Computed values

When CdSn12Te10S3 [R3] is calculated with DFT (r2SCAN), the compression modulus is 28 GPa. When Ba2RuC18H18Cl6 [P-1] is calculated with r2SCAN+rVV10, the compression modulus is 46 GPa.